Q: What does PBEsol on HSE06 geometries give for La on Hf's site next to Ta on Hf's site in monoclinic HfO2 (space group P21/c) (charge +1, spin 1/2, about C1 symmetry, nucleus: O with 2 Hf at 2.04 to 2.09 Å, 1 O at 2.09 Å and 1 La at 2.35 Å, with the most spin)?
A: The isotropic ¹⁷O hyperfine coupling a is -36.9 MHz, the axial ¹⁷O hyperfine coupling b (A∥ = a + 2b) is -66.0 MHz, the quadrupole coupling eQVzz/h of ¹⁷O is -6.14 MHz and the net spin on the atom (in its Voronoi cell) is 0.410 electrons.

Task: estimate the r2SCAN on HSE06 geometries result for N on O's site next to interstitial Cu in alpha-Al2O3 (space group R-3c) (charge +1, spin 1/2, about C1 symmetry, nucleus: O with 4 Al at 1.92 to 2.09 Å and 1 Cu at 2.04 Å, 2.04 Å from the atom with the most spin, mean of 2 alike) (remark: in a test radical the isotropic part was over 25% off the all-electron value).
Answer: isotropic ¹⁷O hyperfine coupling a -17.0 MHz and axial ¹⁷O hyperfine coupling b (A∥ = a + 2b) -6.73 MHz